Computed values

Compound  Symmetry  Case  observed  Functional  Remark  net magnetization [Bohr magnetons per atom]
triuranium octaoxide (U3O8)  No. 63  -  -  BEEF-vdW  -  0.18
PbCuF4  No. 12  -  -  LDA+U  -  0.17
FeMn2PtNi4  No. 47  -  -  v2-sregTM  not the ground state  1.64
MnFeCo3PtNi2  No. 10  -  -  HSE12  -  1.89
VPd3  P63/mmc  +0.75% biaxial strain in the (0001) plane  -  r2SCAN meta-GGA  -  0.35
Ce2AsCl2I  No. 99  +3% uniaxial strain along [001], other dimensions held  -  optB86b-vdW  -  0.31
MnRh2WO8  No. 65  -3.6% biaxial strain in the (100) plane  -  HSE06 hybrid DFT  -  0.26
IrCr2SbO8  No. 65  -0.75% uniaxial strain along [001]  -  HSE06 hybrid DFT  doubtful  0.33
NbCo6Ti5  Cmmm  at 2 GPa  -  r2SCAN meta-GGA  -  0.54
U2NBiTe2  P-4m2  -  -  r2SCAN meta-GGA  -  0.91
Sr3MnO  Pm-3m  -  -  HSE06 hybrid DFT  -  1.19
Gd2AuAs3  Pnma  -  -  PBE+U  -  0.00
MgMnW2O8  No. 3  spins parallel  -  PBEsol+SOC  -  0.42
RuPd3Co2Si3  No. 38  -  -  DFT (PBEsol)  -  0.13
Mo2AuSe4  No. 227  on the lattice of Cr2AuSe4  -  HSE06 hybrid DFT  -  0.71
iron(II) selenide (FeSe)  No. 194  -  -  HSE06 hybrid DFT  not the ground state  1.62
SrCaNi4F12  C2/m  +1% biaxial strain in the (001) plane  -  HSE06 hybrid DFT  -  0.44
hcp Ni  P63/mmc  +1.5% uniaxial strain along [0001]  unstrained Ni (Fm-3m): saturation moment per atom = 0.6 μB (bulk value)  DFT-LDA  -  0.59
MgCo6GaC2  Fm-3m  -1.5% uniaxial strain along [111]  -  BEEF-vdW  -  0.11
MnFeCoNi  No. 119  at 6 GPa  MnFeCoNi (fcc, Fm-3m) at ambient pressure: saturation moment per atom = 0.19 μB (as-cast, not at 0 K)  DFT (PBEsol)  -  0.96
Rb4IrS4  No. 12  on the lattice of Cs4IrS4  -  r2SCAN meta-GGA  -  0.33
FeCo2B  Pnma  +1% biaxial strain in the (100) plane  -  r2SCAN meta-GGA  -  1.35
MnNiSb2  No. 164  -  -  DFT (PBEsol)  not the ground state  0.66
MoAu5  No. 10  +1.6% biaxial strain in the (001) plane  -  DFT-LDA  -  0.00
CoAg  No. 166  at 4 GPa  -  DFT-LDA  -  0.81
C14H16Cu2N8S4  No. 2  at 1 GPa  -  DFT-LDA  -  0.05
Sc3FeO6  Cmc21  -  -  HSE06 hybrid DFT  not the ground state  0.50
UPtSn  P-62m  -  -  BLYP+SOC  -  0.73
FePt2Zn  No. 123  -  -  DFT-LDA  -  0.84
VZnGa  No. 194  -  -  PBEsol+SOC  -  0.34
MnPSiO  Pmc21  -  -  DFT (PBEsol)  -  0.92
Co5Fe  No. 65  -  -  OFR2  -  1.85